| Formula | Functional | Remark | TS N···C distance (bond cleavage) [angstrom] | ν‡ (magnitude of the imaginary frequency, fixed slab) [cm-1] | Transition-state net Bader charge of the adsorbate [e] | Zero-point energy correction to the forward activation energy [eV] |
|---|---|---|---|---|---|---|
| CH₃CNC(CH)CH₂(ads) → CH₂C(CH)N(ads) + CH₃C(ads) on Al/Cu-terminated θ CuAl₂(101) | rev-vdW-DF2 | the surface itself rearranges | 1.98 | 191 | -3.69 | -0.08 |